First-principles data

| Compound | Symmetry | Theory | Calculated bandgap [eV] |
|---|---|---|---|
| Rb3KCu2As2 | Pm, monoclinic | DD-PBE0 | 1.77 |